First-principles data

Crystal & Space group & Case & Theory & Remark & Result & observed \\
\hline
tetragonal La1 Rh1 Sc1 Si2 & I$\bar{4}$m2 & (100) surface plane, 4.2 Å film & HISS & - & calculated band gap 0.00 eV & - \\
tetragonal As4 In2 Sn1 Zn1 & I$\bar{4}$2m & Ga$_\text{Zn}$, 1 in 4 & MACE-MPA-0+D3(BJ) (machine-learned potential) & - & substitution energy 0.21 eV & - \\
monoclinic Nb10 Ti1 & C2/m & Ta$_\text{Nb}$ (site 1 of 5), 1 in 30 & r2SCAN meta-GGA & - & lattice constant a 13.61 Å; lattice constant b 4.688 Å; lattice constant c 7.145 Å; mean distance from the doped site to its 8 nearest neighbours 2.868 Å; change in volume per atom 0.020 % & - \\
hexagonal As2 Mn1 Sc6 & P$\bar{6}$2m & - & r2SCAN meta-GGA & - & formation energy -0.74 eV/atom & - \\
orthorhombic Ag2 Al1 F5 & Immm & - & PET-MAD-S 1.6 (machine-learned potential) & without LO-TO splitting & highest zone-center phonon frequency 603 cm-1 & - \\
monoclinic calcium tungsten oxide (CaWO$_4$) & C2/c & Ta$_\text{Ca}$, 1 in 4 & HSE06 hybrid DFT & - & calculated widest gap near the Fermi level 2.682 eV; calculated gap between filled and empty levels 0.000 eV & - \\
tetragonal La1 Se1 Sn1 & P4/nmm & (100) surface plane, 4.2 Å film & HSE12 & doubtful & calculated smallest direct gap 0.979 eV & - \\
triclinic Mo1 Ti5 & P$\bar{1}$ & (110) surface plane, 5.3 Å film & DFT-LDA & - & work function 3.41 eV & - \\
Mg2HfZn3 & P4/mmm & - & PET-OMAD-S (machine-learned potential) & - & shear modulus (Hill average) 39.49 GPa; Young's modulus (Hill average) 99.68 GPa; elastic constant C11 100.2 GPa; elastic constant C12 60.10 GPa; elastic constant C13 54.56 GPa; elastic constant C33 91.29 GPa & - \\
Pd2NiSi4 & C2/m & - & MACE-MPA-0 (machine-learned potential) & - & volume 14.9 Å³/atom & - \\
monoclinic I1 O2 Pb1 Sb1 & P2$_1$/m & - & DFT (PBEsol) & - & transverse speed of sound in a polycrystal 1.187 km/s; elastic Debye temperature 139.0 K & - \\
tetragonal Cr1 V8 & I4/mmm & (100) surface plane, 8.8 Å film & HSE03 & - & work function 3.72 eV & - \\
Ca2Pt2In & C2/c & (100) surface, 4.8 Å film & r2SCAN meta-GGA & - & work function 3.01 eV & - \\
tetragonal Al5 Co4 Ti1 & P4/mmm & Ti$_\text{Co}^{×}$ (site 2 of 2), 40-atom cell, from the pure elements & HSE06 hybrid DFT & doubtful: it includes the strain energy of another functional's geometry & formation energy 2.58 eV & - \\
hexagonal Au2 In1 Y1 & P6$_3$/mmc & (10$\bar{1}$0) surface plane, 12.2 Å film & DFT-LDA & doubtful & density of states within about 0.2 eV of the Fermi level 0.556 states/eV per atom & - \\
AgPS & Pnma & Te substituting for S, 1 in 8 & r2SCAN meta-GGA & - & substitution energy 0.87 eV & - \\
rhombohedral C4 Mo1 Ti2 Zr1 & R3m & Vac$_\text{C}^{×}$ (next to 3 Mo and 3 Ti), 32-atom cell, from the pure elements & r2SCAN meta-GGA & - & formation energy 0.03 eV & - \\
monoclinic arsenic selenide (As$_2$Se$_3$) & C2/m & Nb$_\text{As}$ (3-fold site), 1 in 12 & DFT-LDA & doubtful: it includes the strain energy of another functional's geometry & substitution energy -0.23 eV & - \\
ThAsS & P4/nmm & (101) surface, 7.2 Å film & SG4 & doubtful: it includes the strain energy of another functional's geometry & surface energy 1.04 J/m2 & - \\
1T-TiS2 & P-3m1 & - & r²SCAN+D3(BJ) & - & lattice constant a 3.403 Å; lattice constant c 5.685 Å; density 3.261 g/cm³; mean distance to the nearest neighbour 2.416 Å; mean distance from Ti to its 6 nearest neighbours 2.416 Å & a = 3.405 Å (CdI2 type), density 3.22 g/cm³ (approximate) \\
trigonal Br6 Cs1 Mn1 Y1 & P312 & (11$\bar{2}$0) surface plane, 3.5 Å film & HISS & - & net magnetic moment 0.56 μB/atom & - \\
tetragonal Cu1 Ir4 & I4/m & (101) surface plane, 6.4 Å film & SCAN+rVV10 & - & density of states within about 0.2 eV of the Fermi level 1.077 states/eV per atom & - \\
tetragonal Ni6 Ru1 Zn1 & P4/mmm & Vac$_\text{Zn}^{×}$, 32-atom cell, from the pure elements & r2SCAN meta-GGA & doubtful: the cells may be in different spin or electronic states, so their differences needn't come from the stated change & formation energy 0.55 eV & - \\
tetragonal Co3 Fe1 Ga4 & P4/mmm & Hg$_\text{Ga}$ (next to 4 Co and 4 Fe), 1 in 16 & DFT (PBEsol) & - & substitution energy 2.22 eV & - \\